formula, symmetry, case, theory, result
NiPt₅Co₄, P4/mmm, -, PBEsol+DMFT, largest local d moment surviving at long times in the paramagnet 1.445 Bohr magnetons; instantaneous d-shell moment (maximum over sites) 1.870 Bohr magnetons
ZnRhY₆, C2/m, "Ag replacing Zn, on 1 of 4 sublattice sites", HSE06, ΔE_sub 0.25 eV
Sn₄Pd, C2/m, "Sb replacing Sn (site 3 of 3), on 1 of 24 sublattice sites", PBEsol, electronic density of states near the Fermi level (within about 0.4 eV) 0.467 states/eV per atom
Sn₂Ag₄Se₅, R3̄m, "(101̄1)-oriented surface, film thickness 3.6 Å", r2SCAN+D3(BJ)-ATM, work function φ 5.55 eV
NiCdF₄, -, "(010) film, approximately 10 Å in thickness, {110}-oriented in the parent tetragonal frame, bromine in place of the outermost fluorine", PBEsol, nearest-neighbor distance averaged over all atoms 2.092 Å; vertical distance between the top and bottom atoms 10.72 Å; distance from a substituted site to the nearest host atom in the film 2.381 Å
TmMg, Pm3̄m, -, HISS, theoretical energy gap 0.00 eV
ZnCu₂CaBa₂O₆, P4/mmm, -, PBEsol+DMFT, theoretical energy gap 0.00 eV
RaTe, Fm3̄m, -, r2SCAN, formation energy -2.00 eV per atom
CrAs2, Pnn2, -, LDA, theoretical HOMO-LUMO energy gap ΔEHL 0.000 eV
MgNaRbO₂, C2/c, -, PBEsol, electron band mass 0.34 m0
Ga₂MoTa₃C₂, P3m1, "(112̄0)-oriented surface, film thickness 4.6 Å", PET-MAD-S 1.6 (machine-learned potential), surface formation energy 2.68 J m⁻²
Ca3Zn4, Immm, "(010) surface, 4.4 Å film", r2SCAN, theoretical energy gap 0.00 eV
Hf2Rh2In, P4/mbm, "(100) surface, 3.8 Å film", r2SCAN, work function φ 4.23 eV
InCuTiMg, P4mm, "(110)-oriented surface, film thickness 10.7 Å", r2SCAN, electronic density of states near the Fermi level (within about 0.2 eV) 0.917 states/eV per atom
CuRh₃Fe₂, P3̄m1, -, MACE-MPA-0 (machine-learned potential), wavenumber of the lowest-lying optical phonon at the Brillouin zone centre (negative if imaginary) 72.18 cm⁻¹
Sb₆STe₈, Cm, -, LDA, hole eff. mass (directional harmonic avg.) 0.198 m0
Cu₂PtSc₄Mg, R3̄m, "(101̄0)-oriented surface, film thickness 5.4 Å", r2SCAN, nearest-neighbor distance averaged over all atoms 2.673 Å; z_max − z_min of the slab's atomic positions 4.535 Å; shortest nearest-neighbor distance 2.523 Å
GaIr₄La₂Si₃, P4̄m2, -, r2SCAN+SOC, electronic density of states near the Fermi level (within about 0.4 eV) 0.502 states/eV per atom
RhCuF₆, R3̄, "Bi replacing Rh, on 1 of 4 sublattice sites", r2SCAN, cell parameter a 4.897 Å; lattice parameter c 14.02 Å; mean distance between the dopant and its 6 nearest neighbours 2.238 Å; relative variation of the volume per atom 6.053 %
ordered ZrBr₂.₅Cl₀.₅, Amm2, "neutral Cl vacancy, periodic cell with 32 atoms", rVV10, electronic density of states near the Fermi level (within about 0.4 eV) 0.720 states/eV per atom
TaRbP₂O₈, C2/m, "neutral Ta interstitial, 36-atom supercell, referenced to the pure elements", SevenNet-l3i5 (machine-learned potential), formation energy 4.04 eV
Co₄Ir₃, R3m, "(112̄0)-oriented surface, film thickness 6.6 Å", BEEF-vdW, total magnetic moment per atom 1.07 μB per atom
ordered Zr₀.₅Ti₀.₅Sb, P2₁, -, r2SCAN, electronic density of states near the Fermi level (within about 0.2 eV) 0.470 states/eV per atom
Sn₄GaAu₅, P1, "neutral Au vacancy (site 4 of 5), 30-atom supercell, referenced to the pure elements", PBEsol, formation energy 0.64 eV